## a-InGaZnO$_{4}$ at a low density of 5.53 g/cm³, In atom (bonded to 6 O at 2.09 to 2.47 Å), defect-free, quenched sample 2
LAK on r2SCAN geometries results
remark: such values missed their lab check, which had only other elements; a learned potential made the glass
quadrupole coupling C_Q of ¹¹⁵In: 229 MHz